Simulation summary

r²SCAN+rVV10 predicts that MgCp2 adsorbed on amorphous SiO2 with 4.1 OH per nm² (coverage 0.69 per nm², intact) (remark: partly dissociated, with a bond stretched by over 18%; one small patch, and a learned potential made the glass; the surface is metastable, as it has a lower form) has a largest adsorption-induced change in C-C bond length of -0.015 Å.